DFT results

crystal & method & remark & result \\
\hline
Zr-Hf-Al-O-N glass (cation ratio Zr:Hf:Al = 40:39:21, N/(N+O) = 0.07) & r2SCAN+rVV10 & a learned potential made the glass & harmonic specific heat at 500 K 0.443 kJ/(kg K); harmonic specific heat at 600 K 0.459 kJ/(kg K) \\
amorphous Sn47Ga45Zn8 oxide & r2SCAN+rVV10 & a learned potential made the glass & harmonic specific heat at 100 K 0.174 kJ/(kg K); harmonic specific heat at 150 K 0.262 kJ/(kg K); harmonic specific heat at 200 K 0.331 kJ/(kg K); harmonic specific heat at 250 K 0.383 kJ/(kg K); harmonic specific heat at 300 K 0.422 kJ/(kg K); harmonic specific heat at 400 K 0.471 kJ/(kg K) \\
Si-Sr-O-N glass (cation ratio Si:Sr = 91:9, N/(N+O) = 0.6) & r2SCAN+rVV10 & a learned potential made the glass & harmonic specific heat at 100 K 0.196 kJ/(kg K); harmonic specific heat at 150 K 0.332 kJ/(kg K); harmonic specific heat at 200 K 0.454 kJ/(kg K); harmonic specific heat at 250 K 0.560 kJ/(kg K); harmonic specific heat at 300 K 0.649 kJ/(kg K); harmonic specific heat at 400 K 0.784 kJ/(kg K) \\
Ta0.56Nb0.3Bi0.14Ox glass & r2SCAN+rVV10 & a learned potential made the glass & harmonic specific heat at 100 K 0.142 kJ/(kg K); harmonic specific heat at 150 K 0.205 kJ/(kg K); harmonic specific heat at 200 K 0.255 kJ/(kg K); harmonic specific heat at 250 K 0.292 kJ/(kg K); harmonic specific heat at 300 K 0.319 kJ/(kg K); harmonic specific heat at 400 K 0.356 kJ/(kg K) \\
indium tin zinc oxide glass (In0.59Sn0.31Zn0.1O1.605) & r2SCAN+rVV10 & a learned potential made the glass & harmonic specific heat at 500 K 0.431 kJ/(kg K); harmonic specific heat at 600 K 0.443 kJ/(kg K) \\
Ge–Te–Se glass (32 at.% Ge, 60 at.% Te and 8 at.% Se) & r2SCAN+rVV10 & a learned potential made the glass & harmonic specific heat at 500 K 0.232 kJ/(kg K); harmonic specific heat at 600 K 0.233 kJ/(kg K) \\
ZrWOx glass (Zr:W = 83:17) & r2SCAN+rVV10 & a learned potential made the glass & harmonic specific heat at 500 K 0.496 kJ/(kg K); harmonic specific heat at 600 K 0.513 kJ/(kg K) \\
Si-La-Zr-O-N glass (cation ratio Si:La:Zr = 80:15:5, N/(N+O) = 0.35) & r2SCAN+rVV10 & a learned potential made the glass & harmonic specific heat at 100 K 0.192 kJ/(kg K); harmonic specific heat at 150 K 0.306 kJ/(kg K); harmonic specific heat at 200 K 0.403 kJ/(kg K); harmonic specific heat at 250 K 0.485 kJ/(kg K); harmonic specific heat at 300 K 0.554 kJ/(kg K); harmonic specific heat at 400 K 0.656 kJ/(kg K) \\
Si0.63B0.25Zn0.12Ox glass & r2SCAN+rVV10 & a learned potential made the glass; the cells have voids & harmonic specific heat at 100 K 0.279 kJ/(kg K); harmonic specific heat at 150 K 0.416 kJ/(kg K); harmonic specific heat at 200 K 0.532 kJ/(kg K); harmonic specific heat at 250 K 0.632 kJ/(kg K); harmonic specific heat at 300 K 0.716 kJ/(kg K); harmonic specific heat at 400 K 0.848 kJ/(kg K) \\
tin-arsenic-antimony-tellurium glass (10 at.% Sn, 50 at.% As, 10 at.% Sb and 30 at.% Te) & r2SCAN+rVV10 & a learned potential made the glass & harmonic specific heat at 100 K 0.191 kJ/(kg K); harmonic specific heat at 150 K 0.219 kJ/(kg K); harmonic specific heat at 200 K 0.231 kJ/(kg K); harmonic specific heat at 250 K 0.238 kJ/(kg K); harmonic specific heat at 300 K 0.241 kJ/(kg K); harmonic specific heat at 400 K 0.245 kJ/(kg K) \\
Al0.64Si0.36Ox glass & r2SCAN+rVV10 & a learned potential made the glass & harmonic specific heat at 500 K 0.998 kJ/(kg K); harmonic specific heat at 600 K 1.06 kJ/(kg K) \\
SiLaOx glass (Si:La = 76:24) & r2SCAN+rVV10 & a learned potential made the glass & harmonic specific heat at 500 K 0.692 kJ/(kg K); harmonic specific heat at 600 K 0.731 kJ/(kg K) \\
Ge–Sb–Te glass (37 at.% Ge, 14 at.% Sb and 49 at.% Te) & r2SCAN+rVV10 & a learned potential made the glass & harmonic specific heat at 100 K 0.186 kJ/(kg K); harmonic specific heat at 150 K 0.209 kJ/(kg K); harmonic specific heat at 200 K 0.219 kJ/(kg K); harmonic specific heat at 250 K 0.225 kJ/(kg K); harmonic specific heat at 300 K 0.227 kJ/(kg K); harmonic specific heat at 400 K 0.230 kJ/(kg K) \\
Ge–Sb–S glass (23 at.% Ge, 38 at.% Sb and 39 at.% S) & r2SCAN+rVV10 & a learned potential made the glass & harmonic specific heat at 500 K 0.322 kJ/(kg K); harmonic specific heat at 600 K 0.325 kJ/(kg K) \\
amorphous Si95Al5 oxynitride with 37% N & r2SCAN+rVV10 & a learned potential made the glass & harmonic specific heat at 500 K 0.966 kJ/(kg K); harmonic specific heat at 600 K 1.03 kJ/(kg K) \\
In0.68Mg0.18Al0.14Ox glass & r2SCAN+rVV10 & a learned potential made the glass & harmonic specific heat at 500 K 0.497 kJ/(kg K); harmonic specific heat at 600 K 0.513 kJ/(kg K) \\